Computed values

α-cristobalite SiO₂(101) surface with 4.9 single silanol groups per nm², Sb atom (in C6H18ClInSbSi2; bonded to 2 Si and In) of the adsorbed product of the step O-InCl2* + Sb(SiMe3)3 → O-InCl(Sb(SiMe3)2)* + SiMe3Cl (earlier: InCl3 monomer binds at O-H and loses Cl as HCl), θ = 0.61 nm⁻² | HSE06 ΔSCF on r²SCAN+rVV10 geometries (remark: not checked against measurements; the product may have lower forms; less sure, as electrons probably drifted into a level that the hole pulls down) | core-level Sb 3d5/2 binding-energy shift (relative to Sb bonded to 3 Si in gaseous Sb(SiMe3)3): 0.63 eV